| Formula | Symmetry | Case | Theory | Remark | Result |
|---|---|---|---|---|---|
| monoclinic HfO2 | P21/c | interstitial Ta, in its lowest form at each charge | HSE06 | not checked against measurements | lowest principal value of the elastic dipole (positive if it expands the crystal) (charge -1, Fermi level at the valence band top) 4.3 eV; middle principal value of the elastic dipole (positive if it expands the crystal) (charge -1, Fermi level at the valence band top) 15.9 eV; highest principal value of the elastic dipole (positive if it expands the crystal) (charge -1, Fermi level at the valence band top) 30.9 eV |
| monoclinic Ga$_2$O$_3$ | - | N–Ge defect pair (N$_{\mathrm{O}}$–Ge$_{\mathrm{Ga}}$), ground-state configuration in each charge state | r²SCAN | the pair may not be bound; not checked against measurements | lowest principal value of the elastic dipole (positive if it expands the crystal) (charge +2, Fermi level at the valence band top) -7.2 eV; middle principal value of the elastic dipole (positive if it expands the crystal) (charge +2, Fermi level at the valence band top) 3.6 eV; highest principal value of the elastic dipole (positive if it expands the crystal) (charge +2, Fermi level at the valence band top) 6.5 eV |
| monoclinic ZrO$_2$ | P2$_1$/c | Fe interstitial defect, at the energy minimum of the migration path | r²SCAN | a rival form or path lies close; the supercell may bias an open shell's anisotropy; not checked against measurements | lowest principal value of the elastic dipole (positive if it expands the crystal) (charge +3, Fermi level at the valence band top) 2.3 eV; middle principal value of the elastic dipole (positive if it expands the crystal) (charge +3, Fermi level at the valence band top) 8.8 eV; highest principal value of the elastic dipole (positive if it expands the crystal) (charge +3, Fermi level at the valence band top) 16.3 eV |
| theta-Al2O3 | C2/m | interstitial La, in the lowest form on its migration path | PBEsol | a rival form or path lies close; not checked against measurements | lowest principal value of the elastic dipole (positive if it expands the crystal) (charge +3, Fermi level at the valence band top) 22.9 eV; middle principal value of the elastic dipole (positive if it expands the crystal) (charge +3, Fermi level at the valence band top) 27.4 eV; highest principal value of the elastic dipole (positive if it expands the crystal) (charge +3, Fermi level at the valence band top) 44.0 eV |